Computed values

DFT (r2SCAN) run on IrLaScSr₂ (P4/mmm, #123) finished: V/N = 38.1 Å3/atom
PET-OMat-S (machine-learned potential) run on AsMg₅P₇ (Cm, #8) (remark: without LO-TO splitting) finished: ω_max(Γ) = 477 cm^-1
DFT (r2SCAN) run on K₂Li₂Se₄Sn (C2/m, #12) finished: average electron effective mass = 0.22 m_0
PET-OMAD-S (machine-learned potential) run on C₂GeZr (P3m1, #156) finished: shear modulus (VRH average) = 48.66 GPa, Hill Young's modulus EH = 131.6 GPa, elastic modulus C11 = 249.5 GPa, elastic modulus C12 = 91.33 GPa, elastic modulus C13 = 107.4 GPa, elastic modulus C33 = 219.9 GPa
DFT (r2SCAN) run on ordered Rb₀.₅K₀.₅LiSe (P4mm, #99), ε_biax = +3% in the (110) plane finished: unit cell dimension a = 4.597 Å, lattice constant c = 7.626 Å, density = 3.057 g cm⁻³, ⟨dNN⟩ = 2.915 Å, minimum first-shell coordination distance d_min of Rb = 3.421 Å, longest Rb–neighbour distance in the first coordination sphere = 3.582 Å
hybrid DFT (HSE06) run on AsCo₄S₄Sb₃ (P1, #1) finished: ΔHf = -0.38 eV atom⁻¹
DFT (r2SCAN) run on Sn2CN4 (Aea2), -1.2% uniaxial strain along [001] finished: V/N = 18.8 Å3/atom
HISS run on AgO₂Sr (P4/mmm, #123) finished: B0 = 110 GPa